YPb2NbO6 (space group C2/m) by HSE06 -> calculated electronic band gap 3.06 eV
MgGa2TiO6 (space group R3), fixed MgAl2TiO6 cell by DD-PBE0 -> calculated direct band gap 6.085 eV
Mg2Cd2HgTe5 (space group R3m), at 1.5 GPa by PBEsol -> min. optical phonon freq. at Γ (imag. as negative) 16.47 cm-1
CaSr3Zn2 (space group P4mm) by PBEsol -> electron-phonon resistivity at 300 K 23.0 μΩ·cm